According to r²SCAN+U, triclinic Fe3As2O16 (space group P-1) has a shear modulus of 25.6 GPa, a Young's modulus (Y) of 63.7 GPa, a Poisson ratio (ν) of 0.24, a D_calc of 3.69 g/cm^3, a bulk modulus of 36.0 GPa and a universal anisotropy index A^U of 1.6.
At the r2SCAN meta-GGA level, tetragonal GaPt3Y2Si4 (space group P-4m2) shows a shear modulus of 36.1 GPa.